compound; space group; system; functional; result
rhombohedral CdPb; R-3m, no. 166; (11-20) surface plane, 6.8 Å thick; LDA; work function 4.0 eV
Cr3Si; Pm-3n; -; TPSS; electronic density of states near the Fermi level (within about 0.4 eV) 0.705 states/eV per atom